DFT results

## bare Ta(110) substrate, ordered monolayer of the phosphonic acid C8H19O3P (R-PO(OH)2 → RPO3* + H2, R = octyl), surface density 5.21 molecules per nm², 2 in each cell
BEEF-vdW on rev-vdW-DF2 geometries results
remark: not checked against measurements
monolayer formation energy per molecule from the uncoated substrate and the vapor (negative values favorable): -3.51 eV
Φ$_{bare}$: 5.01 eV

## ferroelectric orthorhombic (Pca2_1) Hf$_{0.5}$Zr$_{0.5}$O$_2$(001) sandwiched between RuAl(110) electrodes under short-circuit conditions, 8 cation planes thick, ordered alloy, CsCl-type RuAl strained to fit the film, abrupt single-domain model, polarization counted from cubic fluorite, with 1/2 O removed for each outermost cation at its top interface, polarized away from the top interface, at the interface that the polarization points away from
r²SCAN+rVV10 results
remark: not checked against measurements
interlayer spacing between the last cation layer of the film and the first electrode layer: 2.61 Å
Δz$_{buckling}$ (first electrode layer): 0.31 Å
areal charge density σ of the nearer electrode half from Bader analysis: -0.15 e/nm²
⟨q$_{Bader}$⟩ of the film's outermost O atoms: -1.40 e
signed distance from the film's outermost cation plane to its outermost oxygen atom (outward positive): 1.51 Å